formula & space group & case & method & remark & result \\
\hline
m-HfO2 & - & nitrogen–tin complex (N_i–Sn_Hf), charge +2, C1 symmetry, local vibrational mode: the 2nd highest of 2, an asymmetric O-N-O stretch & PBEsol at r2SCAN's lattice & its lab check passed, but had no case like this & harmonic wavenumber 934 cm-1 \\
hydroxyl-covered (0001) face of alpha-Al2O3 with 15.3 bridged OH groups/nm² & - & band of the bend of OH bonded to two Al and Hf (the 3rd highest in wavenumber of 3 such; one mode per cell) at the reacting site after the step O-H* + O-HfCl3* → (O)2HfCl2* + HCl (earlier: HfCl4 binds at O-H and loses Cl as HCl), 1.4 nm² surface cell & r2SCAN+rVV10 & such values missed their lab check in r2SCAN+rVV10; the product may have lower forms & harmonic wavenumber 742 cm-1 \\
otherwise H-terminated Si(001)-2×1 & - & band of the antisymmetric Si-H stretch of SiH3 bonded to Ge (4 modes per cell) at the reacting site after the step Si2H6(g) → SiH3* + SiH3* (at neighbouring atoms of two dimers in one row (bare Ge and bare Ge)), 2.4 nm² surface cell & PBEsol & the product may have lower forms & harmonic wavenumber (intensity-weighted mean) 2146 cm-1 \\
α-quartz O2Si & - & nitrogen–carbon complex (NO–CSi), charge 0, C1 symmetry, local vibrational mode: the 3rd highest of 4, in a phonon gap & PBEsol at r2SCAN's lattice & its lab check passed, but had no case like this; may lie within the host's longitudinal optical band & harmonic wavenumber 878 cm-1 \\
beta-Ga2O3 & C2/m & interstitial H next to interstitial H, charge 0, Cs symmetry, local vibrational mode: the 2nd highest of 4, mainly a rattling of the whole H2 molecule & PBEsol at r2SCAN's lattice & the structure may be metastable in r2SCAN & harmonic wavenumber 1103 cm-1 \\
Ge & - & hydrogen–fluorine complex (H_i–F_i), at the measured lattice, charge 0, C3v symmetry, local vibrational mode: the 2nd highest of 3, mainly a stretch of Ge-F & PBEsol & the structure may be metastable in r2SCAN & harmonic wavenumber (64-site cell, one k-point) 406 cm-1 \\
4H-CSi & - & vacancy–boron complex (VC–BSi), 4H polytype, charge -1, C1 symmetry, local vibrational mode: the highest of 2, mostly of atoms other than the defect's B, in a phonon gap & r2SCAN & its lab check passed, but had no case like this & harmonic wavenumber 707 cm-1; harmonic wavenumber (¹⁰B in place of ¹¹B at the defect's B) 708 cm-1; harmonic wavenumber (¹³C in place of ¹²C at a C 1.63 Å from the defect's B) 698 cm-1 \\
beta-N4Si3 & P63/m, #176 & antisite nitrogen on the silicon sublattice (NSi), charge +2, Cs symmetry, local vibrational mode: the 4th highest of 4, mostly of atoms other than the defect's N, in a phonon gap & r2SCAN & its lab check passed, but had no case like this & harmonic wavenumber 827 cm-1; harmonic wavenumber (¹⁵N in place of ¹⁴N at the defect's N) 827 cm-1 \\
AlN(10-10) passivated with one NH2 group on every outermost Al and one H atom on every outermost N & - & band of the N-H stretch of weakly hydrogen-bonded NH bonded to three Al (2 modes per cell) at the reacting site before the step N-H* + HfCl4 → N-HfCl3* + HCl, 0.9 nm² surface cell & r2SCAN+rVV10 & - & harmonic wavenumber (intensity-weighted mean) 3291 cm-1; harmonic wavenumber with D in place of H 2404 cm-1 \\
gaseous ZrCl3⁺ & - & singlet, cation of: zirconium trichloride & ωB97X-D3(BJ) & - & harmonic wavenumber (mode 1 of 6 in ascending order) 88 cm-1; harmonic wavenumber (mode 2 of 6 in ascending order) 114 cm-1; harmonic wavenumber (mode 3 of 6 in ascending order) 115 cm-1; harmonic wavenumber (mode 4 of 6 in ascending order) 460 cm-1; harmonic wavenumber (mode 5 of 6 in ascending order) 494 cm-1; harmonic wavenumber (mode 6 of 6 in ascending order) 494 cm-1 \\